Simulation summary

Ba₄GeS₅ (I4) was studied in GGA-PBEsol, where its density ρ equals 4.356 g/cm^3, its mean NN distance equals 2.885 Å, its a-axis length equals 9.742 Å, its unit cell dimension c equals 6.284 Å and its Ba-site bond length averaged over the 6 nearest neighbours equals 3.135 Å.
Within PET-OMAD-S (machine-learned potential), ScCdPt2In2 (P-4m2) is found to have a bulk modulus K of 97 GPa.